Computed values

With r²SCAN+rVV10, we obtain for a surface Mo atom (bonded to O and 10 Mo, and to N of the adsorbate; 1.1 Å below the adsorbate-free surface's top heavy atom) beside intact adsorbed pyridine on Mo(110) with half a monolayer of O adsorbed at three-fold hollows in a (2×1) pattern (adsorbate coverage of 0.89 per nm²) a bond length Mo-O of 2.04 Å, a shortest bond length Mo-Mo of 2.58 Å, a longest bond length Mo-Mo of 3.18 Å and a bond length Mo-N (to the adsorbate) of 2.57 Å.